We ran HSE on orthorhombic Li$_{2}$AuTaSe$_{2}$S$_{2}$ [Fmm2, #42] (on the lattice of Li2AgTaSe2S2) and found that its computed energy gap is 1.28 eV.
We ran DD-RSH-CAM on tetragonal magnesium acetylide [P4$_{2}$/mnm, #136] (+1.6% biaxial strain in the (001) plane, other dimensions held) and found that its computed energy gap is 4.87 eV.
We ran HSE on In3NP2 [P3m1] (+1.6% biaxial strain in the (0001) plane) and found that its computed energy gap is 0.00 eV.
When rhombohedral In$_{3}$Al$_{2}$N$_{2}$Sb$_{3}$ [R3m, #160] is calculated with rMS-RPBEl, the computed energy gap is 0.00 eV.
When trigonal Fe$_{3}$Co$_{4}$Si$_{2}$ [P-3m1, #164] is calculated with HSE, the computed energy gap is 0.00 eV.
When orthorhombic V$_{8}$Al [Immm, #71] is calculated with DFT-LDA, the computed energy gap is 0.00 eV.
When rhombohedral AgInSeTe [R3m, #160] is calculated with HSE, the computed energy gap is 0.00 eV.
When trigonal ordered Mg$_{0.375}$Hg$_{0.125}$Zn$_{0.5}$Se [P3m1, #156] (-3% biaxial strain in the (0001) plane, other dimensions held) is calculated with DSH, the computed energy gap is 2.03 eV.
When monoclinic Fe$_{2}$Co$_{2}$Cu$_{5}$Au$_{3}$ [Cm, #8] (on the lattice of Fe2Co2Ni5Au3) is calculated with HISS, the computed energy gap is 0.00 eV.
When Li2TiN2 [P-3m1] is calculated with mTASK, the computed energy gap is 1.55 eV.
When trigonal Ba$_{2}$NiF$_{6}$ [P-3m1, #164] is calculated with PBEsol+U, the computed energy gap is 4.57 eV.
When monoclinic PbTiGe$_{2}$O$_{7}$ [C2, #5] (on the lattice of CaTiGe2O7) is calculated with HSE, the computed energy gap is 3.61 eV.
When trigonal CdSnCl$_{6}$ [P312, #149] is calculated with r²SCAN, the computed energy gap is 2.05 eV.
When MnIrZn4 [C2/m] is calculated with HSE, the computed energy gap is 0.00 eV.
When monoclinic Ti$_{2}$MoSiGe$_{5}$ [C2, #5] is calculated with r²SCAN, the computed energy gap is 0.00 eV.
We ran DFT-LDA on trigonal Hf$_{2}$ZrS$_{5}$Se [P3m1, #156] and found that its computed energy gap is 0.42 eV.
We ran GW (G0W0 from r²SCAN) on Cu2ZnSnS4 [C2] and found that its computed energy gap is 0.70 eV.
When Cs2ReF6 [P-3m1] is calculated with mBJ, the computed energy gap is 3.87 eV.
We ran ωB97X on IrAuS4 [P2/m] (+2.25% biaxial strain in the (001) plane) and found that its computed energy gap is 5.60 eV.
We ran rVV10 on C6H4BCl3N2Se [C2/m] (at 6 GPa) and found that its computed energy gap is 1.03 eV.
When 2H-tin(IV) sulfide [P-3m1, #164] (+2.4% shear strain between [1-100] and [11-20]) is calculated with r²SCAN0, the computed energy gap is 3.20 eV. In the lab, SnS2 (P-3m1) shows a band gap of 2.1 eV (n-type).
When trigonal ordered ZnSe$_{0.5}$Te$_{0.5}$ [P3m1, #156] is calculated with r²SCAN50, the computed energy gap is 3.90 eV. When ZnSe0.5Te0.5 (alloy, F-43m) is measured, the band gap is 2.3 eV.
We ran GGA-PBEsol on Hg3Zn3Se4Te2 [Cm] (+1.6% biaxial strain in the (100) plane) and found that its computed energy gap is 0.00 eV.
When triclinic C$_{6}$H$_{4}$F$_{8}$N$_{2}$O$_{6}$ [P-1, #2] is calculated with GW (G0W0 from HSE06), the computed energy gap is 9.63 eV.
We ran rSCAN on tetragonal silicon dioxide [I-42d, #122] (at 6 GPa) and found that its computed energy gap is 7.21 eV. As measured, SiO2 (phase not stated) at ambient pressure has a band gap of 9.0 eV (300 K).
We ran BLYP on monoclinic PtAuIn$_{3}$ [P2/m, #10] and found that its computed energy gap is 0.00 eV.
When Sn2Cd3S3Se2 [Imm2] is calculated with HSE, the computed energy gap is 1.24 eV.
When triclinic C$_{4}$H$_{12}$F$_{4}$O$_{2}$Se$_{2}$Sn$_{2}$ [P-1, #2] (at 0.5 GPa) is calculated with HSE06+D3(BJ), the computed energy gap is 4.74 eV.
When rhombohedral Cu$_{4}$Al$_{3}$ [R3, #146] is calculated with GGA-PBEsol, the computed energy gap is 0.00 eV. Measurements on Cu4Al3 (monoclinic) find a band gap of 0 eV (metallic, no gap).
We ran B3LYP on Ruddlesden-Popper Ba2SnO4 [I4/mmm] (at 3 GPa) and found that its computed energy gap is 4.94 eV.
When tetragonal Zr$_{4}$Ti$_{4}$Ag$_{3}$Au [I4mm, #107] is calculated with r²SCAN, the computed energy gap is 0.00 eV.
When monoclinic Y$_{3}$Co$_{2}$Sn$_{3}$ [C2/m, #12] is calculated with HSE, the computed energy gap is 0.00 eV.